crystal & space group & case & functional & remark & ionization potential [eV] \\
\hline
Ba2Zn2SiSn & P-6m2 & (11-20) surface, 9.0 Å film & PBEsol & - & 3.2 \\
SnSSe & P63mc & freestanding sheet, 1 layer & LDA & doubtful & 6.5 \\
potassium indium sulfide (KInS) & Cmcm & (001) surface plane, 9.0 Å film & PBEsol & - & 3.9 \\
SrGaSiH & P3m1 & (11-20) surface plane, 8.3 Å film & PBEsol & - & 4.1 \\
GeSi2 & I41/amd & (110) surface plane, 5.5 Å film, hydrogen-capped & HSE06 & doubtful: the cells may differ in a second way, such as a distortion that only some of them made, so their differences needn't come from the stated change & 5.7 \\
Cd2HgS2Se & Imm2 & (010) surface plane, 8.4 Å film & r2SCAN & - & 5.8 \\
NiAs-type MgTe & P63/mmc & (11-20) surface, 10.5 Å film & r2SCAN & - & 5.6 \\
In5P2As3 & C2 & (100) surface plane, 14.2 Å film & PBEsol & - & 4.8 \\